First-principles data

Ti2TaNbO8 [Pm] by DFT (PBE) (remark: doubtful: it includes the strain energy of another functional's geometry) -> mixing energy relative to TiNbO4 and TiTaO4 in the Pmn21 structure -2.689 meV per atom